| compound | system | theory | aluminum-27 nuclear quadrupole coupling eQV_zz/h [MHz] | net spin within the atom's Voronoi cell [electrons] |
|---|---|---|---|---|
| α-alumina | C_{O}–N_{O}, charge 0, spin 1/2, about C1 symmetry, nucleus: Al with 5 O at 1.86 to 2.02 Å and 1 C at 1.94 Å, 1.94 Å from the atom with the most spin | DD-PBE0 on HSE06 geometries | -13.3 | 0.005 |